First-principles data

## substrate-free Hf0.5Zr0.5O2 film 6 cation layers thick, cut parallel to the (100) plane of the antipolar Pbca crystal, orientation given for a 10.0 Å × 5.2 Å × 5.1 Å cell, alternating hafnium and zirconium planes, 1×2 lateral cell, bare surfaces
one-shot HSE06 on r²SCAN+rVV10 orbitals and geometries results
remark: not checked against measurements
surface energy (mean of both faces): 1.85 J m-2
energy above the bulk monoclinic (P21/c) polymorph: 564.6 meV per cation
polymorph energy of the bulk from which the slab was cut, measured from the monoclinic (P21/c) bulk: 54.8 meV per cation

## isolated HfO2(110) slab of 5 cation layers cleaved from the bulk polar orthorhombic Pmn21 phase, indices based on a 3.4 × 5.1 × 3.8 Å unit cell, -3% in-plane biaxial strain, no adsorbates
LDA on r²SCAN+rVV10 geometries results
remark: not checked against measurements
surface energy (mean of both faces, relative to the equally strained crystal): 1.37 J m-2
total energy minus that of the strain-free bulk P21/c structure: 517.3 meV per cation
excess energy of the equally strained parent bulk over the zero-strain bulk monoclinic polymorph (P21/c): 141.3 meV per cation
absolute value of the vacuum-level discontinuity across the film: 0.00 eV

## free-standing (110) slab of tetragonal (P42/nmc) ZrO2 with 6 cation layers, indices based on a 3.6 × 3.6 × 5.2 Å unit cell, +1.5% in-plane biaxial strain, no adsorbates, symmetry imposed
HSE06 on r²SCAN+rVV10 geometries results
remark: not checked against measurements; keeps its phase only while its symmetry is held
surface energy (mean of both faces, relative to the equally strained crystal): 1.89 J m-2
total energy minus that of the strain-free bulk P21/c structure: 653.5 meV per cation
absolute value of the vacuum-level discontinuity across the film: 0.00 eV